According to HSE06 ΔSCF on r2SCAN+rVV10 geometries, a C atom (in C3H7Cl2Si; bonded to 3 H and C) of reacted Si(nPr)Cl3 (split into C3H7Cl2Si (on O) and Cl (on Si)) on SiO2 (amorphous, dried, strained and exposed Si, free OH: 1.4/nm²) (coverage 0.69 per nm²) (remark: not checked against measurements; one small patch, and a learned potential made the glass; the surface is metastable, as it has a lower form; other products may be lower) has a core-level C 1s binding-energy shift (relative to C bonded to 3 H and C in gaseous Si(nPr)Cl3) of -0.34 eV.

According to rev-vdW-DF2, Ta(NH2)F5* decomposition to TaF5* and NH2* over the N-terminated (10-11) facet of epsilon-TaN (remark: the barrier may be far too high, as the path may not begin at the reactant's lowest pose) has a transition-state Ta–N bond length for the bond being broken of 3.09 Å, a magnitude of the TS imaginary frequency with the slab atoms held fixed of 157 cm-1, a transition-state net Bader charge of the adsorbate of -0.93 e and a ZPE correction to Ea,fwd of -0.07 eV.

At the r2SCAN ΔSCF on r2SCAN+rVV10 geometries level, an O atom (bonded to C and Hf, and to Ti of the surface; one of 4 alike) of intact adsorbed Hf(OMe)4 on bare (100) face of TiN (coverage 0.86 per nm²) (remark: its lab check passed, but had no case like this; the hole is probably overscreened in this small cell) shows a BE(O 1s) relative to the Fermi edge with single-line experimental calibration of 532.53 eV.

At the r2SCAN on r2SCAN+rVV10 geometries level, a C atom (bonded to 3 H and C) of intact adsorbed butanal on amorphous Si3N4 with NH2 and NH surface densities of 4.3 and 4.3 nm⁻², respectively (coverage 0.86 per nm²) (remark: one small patch, and a learned potential made the glass; the surface is metastable, as it has a lower form; at best metastable, as a reacted form is lower) shows a Bader charge on C in the ground state of 0.02 e, a final-state partial charge on C from Bader analysis, including the charge of the core hole of -1.09 e and an adsorbate Bader electron gain in the core-hole state (overstates charge transfer) of 0.13.

According to r2SCAN+rVV10, P42/nmc tetragonal HfO2, Y on 6.25% of cation sites, compensating O vacancies on 1.56% of O sites (clamped to the polar phase's (111) plane at -3% biaxial strain, in its own lowest orientation, one quasi-random Hf30Y2O63 cell) (remark: the tetragonal cell is distorted, and is tetragonal only on average) has an Y effective coordination number of 7.2, an average length of bonds to Y of 2.303 Å, a Hf effective coordination number of 6.3, an average length of bonds to Hf of 2.117 Å, an O effective coordination number of 3.3 and an average length of bonds to O of 2.128 Å.

At the B2GP-PLYP-D3(BJ)//ωB97X-D3(BJ) level, the gas-phase dissociative electron attachment e⁻ + CH2FCH2F → CH2F⁻ + CH2F (parent molecule: 1,2-difluoroethane) (remark: not checked against measurements) shows a thermochemical threshold at 0 K of 3.73 eV.

At the RPBE//rev-vdW-DF2 level, Mo(PhEt)2 adsorbed on Mo(110) precovered with 4.6 NH per nm² (1.75 nm² cell, PhEt: ethylbenzene) (remark: the same calculation in rev-vdW-DF2 missed its lab check on clean surfaces) shows a ΔE_ads (negative for stable adsorption) of 1.51 eV and a coverage-induced change in adsorption energy from the clean surface (positive if weaker) of 1.30 eV.

According to r2SCAN with HSE06 band edges, hafnium-site iron (Fe_{Hf}) in HfZrO4 (hafnium zirconate) in Cmmm, No. 65 (remark: this method missed its lab check on levels) has a zero-phonon energy for hole capture at a centre of charge -2 of 3.37 eV, an E_rel (h⁺ capture at q = -2) of 0.88 eV, a mean phonon energy Eph for capture of a hole by the -2 charge state of 73 meV, a HR factor S, lower limit (h⁺ capture, charge state -2) of 12.2, a classical NMP hole-capture barrier (initial charge state -2) of 1.75 eV and a 300 K emission peak width (FWHM) for capture of a VBM hole by the -2 charge state of 0.63 eV.

At the PBE0-D3(BJ) on r2SCAN+rVV10 geometries level, the reaction Si-O + HCl → Si-Cl + H-O of one molecule with one Si-O bond in fluorinated silica glass (SiOF) at 7 at.% F (simulated as Si36F8O68) (at one 1.63 Å bond picked for a low transition state, with the attacked Si bonded to 4 O, and the leaving O to 2 Si at an angle of 132° to the bond) (remark: the glass is a bond-switching model) shows a calculated Eg(Γ) before the molecule arrives of 8.47 eV, a calculated Eg(Γ) of the cell in the reactant complex of 7.96 eV and a calculated zone-centre energy gap of the cell at the product geometry of 8.09 eV.

At the HSE06 ΔSCF on r2SCAN geometries level, an O atom (neighbours Zn at 1.83 Å (which has 3 O), Ga at 1.88 Å (4 O), In at 2.08 Å (4 O); 3.21 Å from the defect) at an O vacancy (charge +2; the missing O was bonded to 2 In and 1 Zn; nearest metals Zn at 2.4 Å, Zn at 2.8 Å, In at 2.9 Å, Ga at 3.9 Å and Zn at 4.0 Å) in amorphous InGaZnO4 of low density (4.75 g/cm³) (remark: not checked against measurements; a learned potential made the glass; includes a lasting rearrangement of the glass; without the cell's charged background, about 0.2 eV higher per unit of positive charge) shows an O 1s XPS binding energy shift vs. the mean over O atoms in the defect-free film of 0.54 eV.

At the CCSD(T)//ωB97X-D3(BJ) level, the gas-phase dissociative ionization e⁻ + MgH(NHMe) → Mg(NHMe) + H⁺ + 2 e⁻ (remark: not checked against measurements) shows a thermochemical threshold at 0 K of 16.58 eV.

According to r2SCAN+rVV10, the reaction Hf(NO3)4 → HfN4O12* (with its ring open) at a full inhibitor layer of acetylacetone (enol) (bound by Hacac → C5H7O2* + ½ H2; 2.7 per nm²) on bare copper(111) (1.48 nm² cell) (remark: the inhibitors move aside, over an unknown barrier) has a reacting N-O distance at the transition state of 1.69 Å, a reacting N-Cu distance at the transition state of 1.98 Å and a reacting O-Cu distance at the transition state of 2.14 Å.

According to HSE06 on r2SCAN+rVV10 geometries, Ca-substituted polar orthorhombic Hf0.5Zr0.5O2 with Ca on 3.12% of cation sites and 1.56% of the O sites vacant to compensate it (clamped to the polar phase's (001) plane at 0% biaxial strain, in its own lowest orientation, one quasi-random Zr16Hf15CaO63 cell) (remark: not checked against measurements) has a relative energy with respect to the ferroelectric Pca2_1 film of 0.0 meV per formula unit.

According to scalar-relativistic CCSD(T), an isolated pair of neutral Tc and Te atoms (lowest electronic state found, relative to the separate atoms) (remark: not checked against measurements) has a pair potential V(r) at r = 1.5 Å of 31.70 eV, a pair potential V(r) at r = 1.6 Å of 19.55 eV, a pair potential V(r) at r = 1.8 Å of 6.343 eV, a pair potential V(r) at r = 2 Å of 0.413 eV and a pair potential V(r) at r = 2.2 Å of -2.067 eV.

According to r2SCAN+rVV10, anatase-type TiO2 containing 2 oxygen vacancies and 4 Ti-site La for every 8 formula units (lowest arrangement found, stress-free, space group P21/c) (remark: not checked against measurements; the anatase cell is probably only metastable; the anatase cell is partly reconstructed) has a smallest lattice constant of 3.740 Å, a median cell edge length of 4.030 Å, a largest lattice constant of 11.834 Å, a volume per formula unit of 44.16 Å^3 and a Δr_max from ideal atomic positions of 1.62 Å.

At the optB88-vdW//rev-vdW-DF2 level, CH3CH2C(C)O(a) → CH3CHC(C)O(a) + H(a) on the Ru(10-15) facet (remark: the same calculation in rev-vdW-DF2 missed its lab check) shows an intrinsic activation energy of the surface step, from the adsorbed reactant of 0.45 eV.